Simulation summary

Formula & System & Theory & ⁶⁷Zn electric quadrupole coupling e²qQ/h [MHz] & Atomic spin population (Voronoi partitioning) [electrons] \\
\hline
wurtzite zinc(II) oxide & complex formed by In incorporated on the Zn sublattice and N incorporated on the O sublattice (In$_{\mathrm{Zn}}$–N$_{\mathrm{O}}$), charge +1, spin 1/2, about C1 symmetry, nucleus: Zn with 3 O at 1.93 to 1.96 Å and 1 N at 2.12 Å, 2.12 Å from the atom with the most spin & PBEsol on HSE06 geometries & 27.1 & 0.056 \\